formula & space group & case & method & remark & density of states within about 0.2 eV of the Fermi energy [states/eV per atom] & spin polarisation near the Fermi level [%] & maximum atom-resolved spin moment [μB] & strain energy per atom [meV/atom] & uniaxial tensile stress (negative in compression) [GPa] \\
\hline
USn intermetallic & R-3m & uniaxial strain ∥ [0001]: +2.4% & DFT-HSE06 & doubtful: it relaxed to a cell whose proportions differ from the given one's by over 8% & 0.580 & 6.31 & 2.038 & 6.864 & 3.462 \\